1. Ti4MnSe8 (C2/m): PET-OMat-S (machine-learned potential) formation energy -1.06 eV/atom
2. Zn3PbCd6S2Te8 (P1): HSE06 formation energy -0.56 eV/atom